{"compound": "fcc Cu Σ9 (114)[1-10] symmetrical tilt grain boundary with Bi impurity", "system": "solute concentration at the boundary of 1 atom/1.08 nm²", "method": "RPBE", "remark": "the same calculation in r2SCAN missed its lab check", "segregation energy from a substitutional site in bulk Cu (negative if bound) (most stable site) [eV]": -0.84}